First-principles data

Within HSE06, the point defect Co_Cu in monoclinic Cu₂CrGaO₄ in C2/m (site fraction 1/8) (remark: doubtful: it includes the strain energy of another functional's geometry) is found to have a substitution energy E_sub of -0.02 eV.

The point defect Cd_Zn in cubic zinc nitride (site fraction 1/24) was studied in MACE-MPA-0 (machine-learned potential), where its substitution energy E_sub equals 0.98 eV.